Simulation summary

[PBEsol+D3(BJ)] AgCu2I4 [P-42m]: electronic DOS in a window of about ±0.2 eV centered on the Fermi energy = 0.819 states/eV per atom
[TPSS] Co4 Re1 Ti1 [F4̄3m]: electronic DOS in a window of about ±0.2 eV centered on the Fermi energy = 1.307 states/eV per atom, near-E_F spin polarization = -31.29 %, highest spin moment of any atom = 1.344 μB
[r2SCAN+rVV10] Cr1 Rh5 [P4/mmm], -2.4% uniaxial strain along [100]: electronic DOS in a window of about ±0.2 eV centered on the Fermi energy = 1.078 states/eV per atom
[SOGGA] Pt8Zr [I4/mmm]: electronic DOS in a window of about ±0.2 eV centered on the Fermi energy = 0.897 states/eV per atom
[r²SCAN] Cu7 Nb1 [Fm3̄m], on the lattice of NbCo7: electronic DOS in a window of about ±0.2 eV centered on the Fermi energy = 0.904 states/eV per atom
[DFT-LDA] Ge2S2SeTe [Cm], on the lattice of Sn2S2SeTe: electronic DOS in a window of about ±0.2 eV centered on the Fermi energy = 0.194 states/eV per atom
[r²SCAN] Co3 Cu1 Ru1 [R3m]: electronic DOS in a window of about ±0.2 eV centered on the Fermi energy = 0.818 states/eV per atom, near-E_F spin polarization = -31.31 %, highest spin moment of any atom = 1.915 μB
[TPSS] La1 Pb1 Pd1 [P6̄m2] (remark: doubtful): electronic DOS in a window of about ±0.2 eV centered on the Fermi energy = 0.477 states/eV per atom, avg. Fermi velocity v_F = 4.575 10⁵ m/s
[vdW-DF-cx] Bi2 Nb1 Si2 Zr1 [P4mm], +1.2% uniaxial strain along [001] (remark: doubtful): electronic DOS in a window of about ±0.2 eV centered on the Fermi energy = 0.304 states/eV per atom
[r²SCAN] Br6 K2 Os1 [Fm3̄m]: electronic DOS in a window of about ±0.2 eV centered on the Fermi energy = 0.582 states/eV per atom, near-E_F spin polarization = -100 %, highest spin moment of any atom = 1.519 μB
[GGA-PBEsol] Y4CdAuZn2 [Pmm2], +2.25% biaxial strain in the (100) plane, other dimensions held: electronic DOS in a window of about ±0.2 eV centered on the Fermi energy = 0.904 states/eV per atom, ΔE vs. the undeformed cell = 10.25 meV per atom, mean in-plane stress (negative in compression) = 3.227 GPa
[WC] Ba1 Ni3 [R3̄m]: electronic DOS in a window of about ±0.2 eV centered on the Fermi energy = 0.953 states/eV per atom, avg. Fermi velocity v_F = 2.714 10⁵ m/s
[r²SCAN] VPtSSe3 [P3m1], on the lattice of TaPtSSe3: electronic DOS in a window of about ±0.2 eV centered on the Fermi energy = 0.439 states/eV per atom, near-E_F spin polarization = 62.59 %, highest spin moment of any atom = 1.411 μB
[WC] Ga2 S2 Te1 [Immm]: electronic DOS in a window of about ±0.2 eV centered on the Fermi energy = 0.268 states/eV per atom
[GGA-PBEsol] SrRuAl2 [Cmcm], on the lattice of SrNiAl2: electronic DOS in a window of about ±0.2 eV centered on the Fermi energy = 0.597 states/eV per atom
[HSE] Ag1 Cu2 Ni1 [P2/m], -1% biaxial strain in the (100) plane: electronic DOS in a window of about ±0.2 eV centered on the Fermi energy = 0.286 states/eV per atom, avg. Fermi velocity v_F = 9.051 10⁵ m/s
[DFT-LDA] Ca1 Pb3 [Pm3̄m], -3% biaxial strain in the (001) plane (remark: doubtful): electronic DOS in a window of about ±0.2 eV centered on the Fermi energy = 0.415 states/eV per atom, avg. Fermi velocity v_F = 5.717 10⁵ m/s
[r2SCAN+SOC] Al8 W1 [I4/mmm]: electronic DOS in a window of about ±0.2 eV centered on the Fermi energy = 0.450 states/eV per atom
[GGA-PBEsol] Ni3PtCu3 [R3m]: electronic DOS in a window of about ±0.2 eV centered on the Fermi energy = 1.072 states/eV per atom, near-E_F spin polarization = -43.82 %, highest spin moment of any atom = 0.462 μB
[GGA-PBEsol] Co4 Cu5 Ni1 [P2/m]: electronic DOS in a window of about ±0.2 eV centered on the Fermi energy = 1.098 states/eV per atom, near-E_F spin polarization = -64.93 %, highest spin moment of any atom = 1.643 μB
[HSE03] Ge1 Li3 [Fm3̄m]: electronic DOS in a window of about ±0.2 eV centered on the Fermi energy = 0.301 states/eV per atom, avg. Fermi velocity v_F = 8.400 10⁵ m/s
[r²SCAN] TiAl3-type Pd3In [I4/mmm], -3% biaxial strain in the (001) plane, other dimensions held: electronic DOS in a window of about ±0.2 eV centered on the Fermi energy = 0.402 states/eV per atom, avg. Fermi velocity v_F = 6.656 10⁵ m/s, ΔE vs. the undeformed cell = 33.48 meV per atom, mean in-plane stress (negative in compression) = -12.07 GPa
[HISS] Co1 Ni4 Pt3 [Imm2]: electronic DOS in a window of about ±0.2 eV centered on the Fermi energy = 0.239 states/eV per atom, near-E_F spin polarization = -28.91 %, highest spin moment of any atom = 2.379 μB
[vdW-DF3-opt2] NiAs-type ZrTe: electronic DOS in a window of about ±0.2 eV centered on the Fermi energy = 0.420 states/eV per atom